Simulation summary

Al2 La2 Mg1 [P4/mbm] | r²SCAN | volume 28.3 Å³ per atom
Ag1 Cs2 O1 [C2/m] | r²SCAN | volume 33.9 Å³ per atom
F6 Mg1 Pb1 Rb2 [Fm-3m] | HSE | volume 17.4 Å³ per atom
Ge1 Hf4 Sb7 [Pm] | r²SCAN | volume 23.1 Å³ per atom
CdAlGeN3 [Cc] | HSEsol | volume 11.8 Å³ per atom
Br2 Te1 [P21/c] | rev-vdW-DF2 | volume 32.7 Å³ per atom
Bi2 O4 Pb1 [C2/m] | r2SCAN+rVV10 | volume 18.1 Å³ per atom
ScBC [P-6m2] | r²SCAN | volume 8.9 Å³ per atom